TASK run on CrCdO6I in P-31c, trigonal, ferromagnetically ordered finished: net spin moment = 0.33 μ_B/atom
PBEsol run on InTiTe2 in P4/mmm, tetragonal finished: net spin moment = 0.44 μ_B/atom